DFT results

r²SCAN gives Sr6IrO in P-31m (+1.6% uniaxial strain along [0001], other dimensions held) a nearest-neighbor distance averaged over all atoms of 2.716 Å, a shortest Ir–X distance (X in the first shell) of 2.882 Å and a distance from iridium to the furthest atom in its first coordination sphere of 2.882 Å. r²SCAN predicts that C2GaW3 in P6_3/mmc, hexagonal (cell parameters taken from Ta3GaC2) has a nearest-neighbor distance averaged over all atoms of 2.271 Å and a d_avg (W site to first-shell neighbours) of 2.174 Å. r²SCAN+D3(BJ) predicts that Ag2Cl6Sn in R-3, rhombohedral (-3% biaxial strain in (0001), no Poisson relaxation) has a nearest-neighbor distance averaged over all atoms of 2.470 Å and a shortest Cl–X distance (X in the first shell) of 2.442 Å. GGA-PBEsol gives Br2CsNa in P4/nmm, tetragonal (cell parameters taken from CsAgBr2) a nearest-neighbor distance averaged over all atoms of 2.896 Å and a Na-site bond length averaged over the 5 nearest neighbours of 2.758 Å. GGA-PBEsol gives CaMn2Sb2 in P-3m1, trigonal (cell parameters taken from CaMn2Bi2) a nearest-neighbor distance averaged over all atoms of 2.842 Å and a Sb-site bond length averaged over the 4 nearest neighbours of 2.739 Å. r²SCAN predicts that GaNiV6 in Pm-3, cubic (cell parameters taken from Mo6NiGa) has a nearest-neighbor distance averaged over all atoms of 2.464 Å and a V-site bond length averaged over the 14 nearest neighbours of 2.852 Å. r²SCAN+D3(BJ) gives CCl3F3Ge in C2/m, monoclinic (cell parameters taken from CCl3F3Si) a nearest-neighbor distance averaged over all atoms of 1.712 Å and a Ge-site bond length averaged over the 4 nearest neighbours of 2.085 Å. r²SCAN+D3(BJ) predicts that C2N2S in Pbca, orthorhombic (+3% biaxial strain in (100), no Poisson relaxation) has a nearest-neighbor distance averaged over all atoms of 1.264 Å, a shortest N–X distance (X in the first shell) of 1.157 Å and a distance from nitrogen to the furthest atom in its first coordination sphere of 1.157 Å. HSE06 predicts that Cu2HgS2SeSiTe in Cm, monoclinic (+3% uniaxial deformation along [001], cell otherwise fixed) has a nearest-neighbor distance averaged over all atoms of 2.334 Å, a shortest S–X distance (X in the first shell) of 2.155 Å and a distance from sulfur to the furthest atom in its first coordination sphere of 2.374 Å. GGA-PBEsol gives Fe7InN2 in Fm-3m, cubic (+1.5% biaxial strain in (001), no Poisson relaxation) a nearest-neighbor distance averaged over all atoms of 2.051 Å, a shortest In–X distance (X in the first shell) of 2.679 Å and a distance from indium to the furthest atom in its first coordination sphere of 2.699 Å. GGA-PBEsol predicts that Co3Rh3Pt2 in Pmm2 (on the lattice of Fe3Co3Pt2) has a nearest-neighbor distance averaged over all atoms of 2.534 Å and a Rh-site bond length averaged over the 12 nearest neighbours of 2.569 Å. GGA-PBEsol gives NaAuO2 in Cmcm (+3% uniaxial strain along [010], other dimensions held) a nearest-neighbor distance averaged over all atoms of 2.117 Å, a shortest Au–X distance (X in the first shell) of 2.007 Å and a distance from gold to the furthest atom in its first coordination sphere of 2.013 Å. r²SCAN predicts that NiP3Si2 in Imm2, orthorhombic (+3% uniaxial deformation along [001], cell otherwise fixed) has a nearest-neighbor distance averaged over all atoms of 2.233 Å, a shortest Si–X distance (X in the first shell) of 2.273 Å and a distance from silicon to the furthest atom in its first coordination sphere of 2.295 Å. GGA-PBEsol predicts that MoSi2 in P4/mmm, tetragonal (cell parameters taken from FeSi2) has a nearest-neighbor distance averaged over all atoms of 2.217 Å and a Mo-site bond length averaged over the 8 nearest neighbours of 2.410 Å. r²SCAN gives cubic SiV3 (+1.5% uniaxial deformation along [111], cell otherwise fixed) a nearest-neighbor distance averaged over all atoms of 2.422 Å, a shortest Si–X distance (X in the first shell) of 2.630 Å and a distance from silicon to the furthest atom in its first coordination sphere of 2.631 Å. r²SCAN gives Hf2Te in C2/m, monoclinic (+3% biaxial strain in (001), no Poisson relaxation) a nearest-neighbor distance averaged over all atoms of 2.956 Å, a shortest Hf–X distance (X in the first shell) of 2.923 Å and a distance from hafnium to the furthest atom in its first coordination sphere of 3.864 Å. r²SCAN predicts that AlLu4Mg3 in P4/mmm, tetragonal (cell parameters taken from Mg3Sc4Al) has a nearest-neighbor distance averaged over all atoms of 3.053 Å and a Lu-site bond length averaged over the 14 nearest neighbours of 3.269 Å. r²SCAN+rVV10 predicts that Ga4SSeTe4 in R3m (on the lattice of Sb4SSeTe4) has a nearest-neighbor distance averaged over all atoms of 2.779 Å and a Ga-site bond length averaged over the 6 nearest neighbours of 2.864 Å. r²SCAN gives TaZrCo4Mo2 in P-4m2 (on the lattice of TaNbCo4Mo2) a nearest-neighbor distance averaged over all atoms of 2.570 Å and a Zr-site bond length averaged over the 8 nearest neighbours of 2.615 Å. HSE06 gives BaSi2 in P4_332, cubic (+2.4% biaxial strain in (001), no Poisson relaxation) a nearest-neighbor distance averaged over all atoms of 2.784 Å, a shortest Ba–X distance (X in the first shell) of 3.399 Å and a distance from barium to the furthest atom in its first coordination sphere of 3.460 Å. r²SCAN gives HfWO4 in I41md (on the lattice of IrWO4) a nearest-neighbor distance averaged over all atoms of 1.956 Å and a Hf-site bond length averaged over the 6 nearest neighbours of 2.067 Å. r²SCAN predicts that AgO3V in C2/m, monoclinic (cell parameters taken from AgTaO3) has a nearest-neighbor distance averaged over all atoms of 1.849 Å and a V-site bond length averaged over the 6 nearest neighbours of 2.057 Å. HSE06 gives Ba2BiO9Pb2Sc in Cmmm, orthorhombic (cell parameters taken from Ba2ScBiTi2O9) a nearest-neighbor distance averaged over all atoms of 2.113 Å and a Pb-site bond length averaged over the 6 nearest neighbours of 2.019 Å. r²SCAN gives AuCNb2 in P6_3/mmc, hexagonal (+3% biaxial strain in (11-20), no Poisson relaxation) a nearest-neighbor distance averaged over all atoms of 2.396 Å, a shortest Nb–X distance (X in the first shell) of 2.194 Å and a distance from niobium to the furthest atom in its first coordination sphere of 2.223 Å.